We ran MACE-MPA-0 (machine-learned potential) on TaZrN2 [P3m1] (remark: doubtful: it relaxed to a cell whose proportions differ from the given one's by over 8%) and found that its elastic stiffness constant C44 is 40.95 GPa, its Poisson's ratio (Voigt–Reuss–Hill average) is 0.414, its isotropic aggregate V_P is 4.881 km/s, its transverse elastic wave velocity in the polycrystal is 1.868 km/s and its Debye temperature derived from elastic moduli is 263.6 K.

When ZnCdCs6Cl10 [I-42m] is calculated with PET-OMat-S (machine-learned potential), the elastic stiffness constant C44 is 7.57 GPa, the Poisson's ratio (Voigt–Reuss–Hill average) is 0.280, the isotropic aggregate V_P is 2.326 km/s, the transverse elastic wave velocity in the polycrystal is 1.285 km/s and the Debye temperature derived from elastic moduli is 127.2 K.

When Ti2Hf2N3 [R3m] is calculated with MACE-MPA-0 (machine-learned potential), the elastic stiffness constant C44 is 67.72 GPa, the Poisson's ratio (Voigt–Reuss–Hill average) is 0.299, the isotropic aggregate V_P is 6.121 km/s, the transverse elastic wave velocity in the polycrystal is 3.276 km/s and the Debye temperature derived from elastic moduli is 475.2 K.

We ran PET-OMAD-S (machine-learned potential) on Zr3Si3N8 [R3] and found that its elastic stiffness constant C44 is 72.56 GPa, its Poisson's ratio (Voigt–Reuss–Hill average) is 0.294, its isotropic aggregate V_P is 7.345 km/s, its transverse elastic wave velocity in the polycrystal is 3.968 km/s and its Debye temperature derived from elastic moduli is 582.4 K.

When Hg2Zn5STe6 [R3m] is calculated with SevenNet-0+D3(BJ) (machine-learned potential), the elastic stiffness constant C44 is 8.62 GPa.

When HfVCN [R3m] is calculated with SevenNet-l3i5 (machine-learned potential), the elastic stiffness constant C44 is 173.8 GPa, the Poisson's ratio (Voigt–Reuss–Hill average) is 0.292, the isotropic aggregate V_P is 7.081 km/s, the transverse elastic wave velocity in the polycrystal is 3.839 km/s and the Debye temperature derived from elastic moduli is 583.1 K.

We ran PET-MAD-S 1.6+D3(BJ) (machine-learned potential) on HfZr2S3Se3 [P3m1] and found that its elastic stiffness constant C44 is 9.43 GPa and its Poisson's ratio (Voigt–Reuss–Hill average) is 0.234.

We ran PET-OMat-S (machine-learned potential) on Al10TiTa [P312] and found that its elastic stiffness constant C44 is 78.86 GPa.

When Ca2ZrTiO6 [P4/mmm] is calculated with rigid-ion Morse (force field), the elastic stiffness constant C44 is 79.65 GPa.

We ran SevenNet-l3i5 (machine-learned potential) on Ru2TaBa3O9 [P4/mmm] (remark: not the ground state) and found that its elastic stiffness constant C44 is 67.80 GPa.

When SnCSi6 [R3m] is calculated with GFN1-xTB (tight binding), the elastic stiffness constant C44 is 27.28 GPa, the Poisson's ratio (Voigt–Reuss–Hill average) is 0.355, the calculated Vickers hardness (empirical relation) is 4.729 GPa, the isotropic aggregate V_P is 6.658 km/s, the transverse elastic wave velocity in the polycrystal is 3.157 km/s and the Debye temperature derived from elastic moduli is 391.1 K.

When ZnSiN2 [R3m] is calculated with SevenNet-0 (machine-learned potential), the elastic stiffness constant C44 is 62.82 GPa, the Poisson's ratio (Voigt–Reuss–Hill average) is 0.310, the isotropic aggregate V_P is 7.751 km/s, the transverse elastic wave velocity in the polycrystal is 4.071 km/s and the Debye temperature derived from elastic moduli is 612.8 K.